{"compound": "Mo3Al8", "space_group": "C2/m", "system": "Au substituting for Mo (11-fold site), 1 in 9", "method": "v2-sregTM", "density of states within about 0.4 eV of the Fermi level [states/eV per atom]": 0.280}